Computed values

1. Rh (space group Fm-3m, cubic), vacancy-mediated jump of one Mn solute atom into an adjacent vacant Rh site, 2.69 Å hop along (0, 0.5, 0.5) in fractional coordinates: GGA-PBEsol (remark: not checked against measurements) migration barrier 1.18 eV
2. gas-phase reaction Mn(EtCp)2 + H2O → Mn(EtCp)(OH) + EtCpH: ωB97M-V//PBE0-D3(BJ) (remark: not checked against measurements; the functionals disagree widely; a ground state's spin is unsure) reaction enthalpy at 298 K 45.2 kJ mol⁻¹, Gibbs free energy change of the reaction at 298 K and 1 bar 15 kJ mol⁻¹, Gibbs free energy change of the reaction at 500 K and 1 bar -4 kJ mol⁻¹, Gibbs free energy change of the reaction at 700 K and 1 bar -22 kJ mol⁻¹
3. gaseous Si(vinyl)4, name: tetravinylsilane: PBE0-D3(BJ)//ωB97X-D3(BJ) (remark: not checked against measurements) VIE 9.20 eV, AIE (cation rearranges) 7.23 eV
4. I-atom loss on electron ionization of gaseous AlH2I (products: AlH2⁺ + I + 2 e⁻): PBE0-D3(BJ)//ωB97X-D3(BJ) (remark: not checked against measurements) thermodynamic threshold (T = 0 K) 10.78 eV
5. TiN(100) (clean surface), reaction IMe → C5H7N2* + H* (by C-H scission, on the surface's metal atoms; IMe = 1,3-dimethylimidazol-2-ylidene), A = 1.16 nm² per cell: r²SCAN+rVV10 net Bader charge of the reacting C atom at the TS 0.13 e, net Bader charge of the reacting H atom at the TS -0.18 e
6. Ge (space group Fd-3m, cubic), knocked-on germanium atom, 4 Ge nearest neighbours, 144-atom supercell at 0 K, initial velocity ~3° from [111] and 3° from the vector to one of those neighbours, aimed to miss the Ge atom 2.5 Å ahead by 0.1 Å: r²SCAN molecular dynamics maximum kinetic energy of any atom other than the PKA at a recoil energy of 6.91 eV 4.5 eV, maximum kinetic energy of any atom other than the PKA at a recoil energy of 8.29 eV 5.5 eV, maximum kinetic energy of any atom other than the PKA at a recoil energy of 9.95 eV 6.9 eV, maximum kinetic energy of any atom other than the PKA at a recoil energy of 10.9 eV 7.7 eV, maximum kinetic energy of any atom other than the PKA at a recoil energy of 11.9 eV 8.5 eV
7. free-standing 2H-MoTe2 monolayer with Pd at the Te site: HSE (remark: may be a broken-symmetry spin state; such sites, shapes and spins missed their lab check) net magnetic moment from spin at q = -1 1 μ_B, net magnetic moment from spin at q = -2 2 μ_B
8. gas-phase ion-pair formation e⁻ + VMe → V⁺ + CH3⁻ + e⁻: r²SCAN-D4//ωB97X-D3(BJ) (remark: not checked against measurements) thermodynamic threshold (T = 0 K) 9.24 eV
9. one CH4 molecule on suspended single-layer h-BN with a tetravacancy (one N plus its three neighbors) whose 6 edge atoms are substituted with O: HSE06-D3(BJ) on r²SCAN+rVV10 geometries (remark: r2SCAN+rVV10 missed its lab check on the few such cases measured; partly strain, at r2SCAN+rVV10's lattice constant) potential energy at the permeation saddle point relative to infinite gas–sheet separation 1.98 eV, permeation barrier from the physisorbed state 2.13 eV
10. hydrogen interstitial (H_i) in the vicinity of the Al2O3–4H-SiC(0001) interface, 3.7 Å into the amorphous Al2O3 from interface 1, the Si face, (0001), of 4H-SiC against Al2O3, bonded to 1 O at charge +1, bonded to 2 Al at charge -1: r²SCAN (remark: one site in one model; a metastable level in HSE06; its depth differs with its charge; the same calculation in HSE06 missed its lab check) thermodynamic transition level ε(0/-1) relative to the 4H-SiC valence band maximum 0.12 eV
11. dissociation of TaF5(C2H4)⁻ into TaF4(C2H4) and F⁻ in the gas phase: ωB97M-V//ωB97X-D3(BJ) (remark: not checked against measurements) 0 K dissociation energy 4.08 eV
12. bare W(110) slab, reaction Mo(CO)6 → Mo(CO)5* + CO* at a full inhibitor layer of 3-hexyne (bound by hexyne → C6H9* + ½ H2; 3.4 per nm²), A = 1.48 nm² per cell: rev-vdW-DF2//r²SCAN+rVV10 (remark: not checked against measurements; a structure isn't fully relaxed; from a constrained structure, not a true saddle) saddle-point energy relative to the isolated reactants 2.07 eV, transition-state energy relative to the adsorbed state 2.43 eV, E_TS(inhibited) − E_TS(uninhibited), each at its best site 6.92 eV
13. titanium silicide TiSi2 (space group Fddd, orthorhombic), V(Si) defect, cell axes in order of increasing length a, b, c: RPBE + dilute-defect thermodynamics (remark: not checked against measurements) effective defect formation energy in the stoichiometric compound at low temperature 2.32 eV
14. amorphous oxide with a metal composition of In:Ga:Zn = 1:2:1, In atom (neighbours O at 2.09, 2.14, 2.17, 2.21 and 2.27 Å; nearest metal Ga at 2.97 Å; 2.28 Å from the defect) with the most spin in its sphere at an O vacancy (charge +1; the missing O was bonded to 2 In, 1 Ga and 1 Zn; nearest metals Zn at 2.1 Å, In at 2.2 Å, In at 2.3 Å, Ga at 2.5 Å and In at 3.3 Å): HSE06 on r²SCAN geometries (remark: a learned potential made the glass; this form is never the stable one in HSE06) s-orbital spin population in the atom's PAW sphere 0.059 electrons, p-electron spin moment of the atom within its PAW sphere 0.050 electrons, spin-up minus spin-down d occupation in the atom's PAW sphere 0.014 electrons
15. gas-phase DEA pathway from CF3CF2CHF2 to the fragment anion CHF2⁻ and its neutral counterpart C2F5, parent molecule: 1,1,1,2,2,3,3-heptafluoropropane: ωB97M-V//ωB97X-D3(BJ) (remark: not checked against measurements) thermodynamic threshold (T = 0 K) 3.18 eV
16. third transition state of HF attack on the silicon nitride model cluster Si(NH2)2F-NHSiH3 in aqueous solution (Si–N cleavage pathway), 3 further explicit waters, etchant at 1 mol/L, associative path; at this point: 3 H transfers: ωB97M-V/SMD//B3LYP-D4 Si(central)–N(leaving) Wiberg index 0.67, IAO partial charge of the central Si 1.84 e, leaving N atom charge (IAO) -1.20 e